Computed values

| Compound | System | Functional | Remark | (+2/+1) charge transition level above the VBM of amorphous Al2O3 [eV] |
|---|---|---|---|---|
| O-vacancy defect near the interface of an amorphous Al2O3 film on amorphous SiO2 | z = 0.5 Å into amorphous SiO2, with z = 0 at interface 1 | HISS | one site in one model; a metastable level in HSE06; includes a wider rearrangement of the stack; the same calculation in HSE06 missed its lab check | 4.22 |